First-principles data

* C12H11NO3S2 (space group P2_1): r2SCAN+rVV10 m_e* (⊥ bc) 37 m0
* TiWO4 (space group P2/m): r2SCAN+U electron effective mass m_e* along the b direction 1.3 m0, effective mass of conduction electrons along a direction inclined 4° to the reciprocal lattice vector a* 3.5 m0, electron effective mass at 4° from the c axis 45 m0
* AgPbCuO4 (silver lead copper oxide) (space group Imma): r2SCAN energy above the ground-state hull 91 meV atom⁻¹, cohesive energy (E_coh) 3.61 eV atom⁻¹, calculated density 7.83 g/cc, ΔE_f with SOC -0.580 eV atom⁻¹
* AgScTe2 (silver scandium telluride) (space group P2/m): r2SCAN+rVV10 4d-projected electron count per Ag site in the occupied bands 9.9, barycentre of the filled part of the Ag 4d band referenced to the valence band edge E_v -4.42 eV, 3d-projected electron count per Sc site in the occupied bands 1.7, barycentre of the filled part of the Sc 3d band referenced to the valence band edge E_v -2.60 eV, 5s-projected electron count per Te site in the occupied bands 1.8, barycentre of the filled part of the Te 5s band referenced to the valence band edge E_v -11.32 eV